First-principles data

Calculations on GaIn$_{5}$TeSe$_{5}$ (space group Cm) with SCAN yield a CBM effective mass of 0.12 m_0.
Calculations on Na2Pb2S3 (space group C2/m) with r2SCAN yield a CBM effective mass of 0.48 m_0.